Computed values

gaseous GaMe2(dmp), name: (3-dimethylaminopropyl)dimethylgallium / binary-encounter-Bethe (BEB) theory on G0W0 levels//ωB97X-D3(BJ) (remark: not checked against measurements) / peak position of the electron-impact ionization cross section 73 eV